Calculated properties

Compound & Symmetry & System & Method & Remark & Result \\
\hline
PtPdIr₆Si₄ (platinum palladium iridium silicide) & Pm & - & r²SCAN+rVV10 & - & DOS within ~0.4 eV of E_F 0.470 states/eV per atom \\
Ba2ScBiPb2O9 & Cmmm & - & PBEsol & - & median photon energy of the optical transitions 5.013 eV \\
Sn₃Hg₃Se₂Te₄ & C2/m & C2/m order with 33% unlike pairs & PET-OMAD-S (machine-learned potential) & - & mean atomic volume 27.2 Å³/atom \\
Rh4Zn3Bi & I4/mmm & - & HSE06 & - & computed bandgap energy 0.00 eV \\
Hf₂NiSi₂ (hafnium nickel silicide) & C2/m & -2.4% biaxial strain in the (001) plane & HSE06 & - & DOS within ~0.2 eV of E_F 0.372 states/eV per atom; strain-induced change in total energy 18.64 meV/atom; mean in-plane normal stress in the tension-positive convention -8.520 GPa \\
LiHgSeH & R-3m & - & HSE06 & - & average electron effective mass 0.16 m0 \\
Sc-Ir-Ga compound Sc₅IrGa₂ & I4/mmm & - & r²SCAN & - & bulk modulus B_0 94 GPa \\
Mn₂AlB₂ MAB phase & Cmmm & -2% uniaxial strain along [001] & HISS & doubtful: the run may have ended in a false, metastable or unconverged electronic or spin state & net magnetic moment μ 0.32 μ_B/atom \\
Ba5Mg & Cmmm & - & PET-OMat-S (machine-learned potential) & - & θ_D^el 112.4 K \\
SrMoW₅S₈ (strontium molybdenum tungsten sulfide) & P1 & - & r²SCAN & - & mean atomic volume 19.4 Å³/atom \\
Rb₂MgCl₂Br₂ & I4/mmm & - & LDA & - & mean atomic volume 28.5 Å³/atom \\
SrTaO3 & I4/mcm & - & r²SCAN & - & heat of formation -3.15 eV/atom \\
Ag₂O₃ (silver oxide) & Fdd2 & +2% biaxial strain in the (100) plane & MACE-MPA-0 (machine-learned potential) & - & strain-induced change in total energy 3.308 meV/atom; mean in-plane normal stress in the tension-positive convention 1.915 GPa \\
Fe-Co-Pt compound Fe₃Co₂Pt & P3̄m1 & on the lattice of Fe3Co2Ni & r²SCAN & - & DOS within ~0.2 eV of E_F 0.861 states/eV per atom; degree of spin polarisation around E_F -70.30 %; maximum atom-resolved spin moment 3.023 Bohr magnetons \\
Tl₂AgSb (thallium silver antimonide) & Amm2 & - & PBEsol & doubtful & Fermi velocity averaged over the Fermi surface 7.762 10⁵ m/s \\
CdHg₂ZnTe₄ (cadmium mercury zinc telluride) & P4̄m2 & - & HSE06 & - & computed smallest direct gap 0.755 eV; Hill-averaged shear modulus G_H 16.97 GPa; isotropic Young's modulus in the Voigt–Reuss–Hill (VRH) scheme 44.86 GPa; second-order elastic constant C11 68.80 GPa; second-order elastic constant C12 21.90 GPa; second-order elastic constant C13 34.95 GPa \\
CaPd₄O₈ (calcium palladium oxide) & R3̄m & -3% biaxial strain in the (0001) plane & PBEsol & - & computed bandgap energy 0.00 eV \\
Al₂W₂O₇ (aluminum tungsten oxide) & C2/m & - & PBEsol & - & mean atomic volume 10.8 Å³/atom \\
Sc4NiZnAlGa & R3m & - & PBEsol & - & computed bandgap energy 0.00 eV \\
Ni-Ag-Pd-Sn compound NiAgPd₂Sn₂ & P3m1 & - & WC & - & DOS within ~0.2 eV of E_F 0.332 states/eV per atom \\
B₆Bi & R3̄m & - & r²SCAN & - & heat of formation 0.16 eV/atom \\
SnGe₅SeTe₅ & Cm & - & PBEsol & - & mean atomic volume 26.3 Å³/atom \\
ZrMoSe2Te2 & P-3m1 & on the lattice of HfZrSe2Te2 & rev-vdW-DF2 & - & computed bandgap energy 0.00 eV \\
SnS₂ (tin sulfide) & P2₁/c & - & PET-OMAD-S (machine-learned potential) & - & mean atomic volume 27.9 Å³/atom \\